With B3LYP, we obtain for zinc-blende GaP (F-43m) (at 8 GPa) a theoretical Eg of 2.73 eV. Experimentally, GaP (F-43m) has a band gap of 2.3 eV (p-type).